crystal & symmetry & observed & method & calculated band gap [eV] \\
\hline
Ir9CdSn8Bi2 & P-3m1 & - & DFT (r2SCAN) & 0.0 \\
rubidium strontium hafnium oxide (Rb₂SrHfO₄) & P2/c, monoclinic & - & DD-RSH-CAM with spin-orbit coupling & 6.8 \\
Cs₁₆Ag₇Bi₈InBr₄₈ & I4, tetragonal & - & HSEsol & 1.0 \\
Ag₂GeO₃ & Pbcm, orthorhombic & Ag2GeO3 (phase not stated): band gap = 1.8 eV & hybrid DFT (HSE06) & 1.6 \\